[HSE06] substitutional Cr on the W site of freestanding single-layer Janus WSSe (2H phase) (remark: such sites, shapes and spins missed their lab check): distance from the Cr atom to its nearest neighbour, S (charge +1) = 2.33 Å, Bader charge of the Cr atom (charge +1) = 1.15 e, distance from the Cr atom to its nearest neighbour, S (charge 0) = 2.35 Å, Bader charge of the Cr atom (charge 0) = 1.15 e, distance from the Cr atom to its nearest neighbour, S (charge -1) = 2.32 Å, Bader charge of the Cr atom (charge -1) = 1.18 e